EuBr3 (Cmcm): theory against experiment

Formation energy: calculated: r2SCAN+rVV10 -1.846 eV/atom; r²SCAN -1.832 eV/atom | expt.: -779 kJ/mol, or -2.02 eV/atom (formation enthalpy, 298 K); -799 kJ/mol, or -2.07 eV/atom (formation enthalpy)
Density: calculated: r²SCAN 5.2 g/cm³; r2SCAN+rVV10 5.51 g/cm³; rev-vdW-DF2 5.564 g/cm³ | expt.: 5.4 g/cm³ (orthorhombic)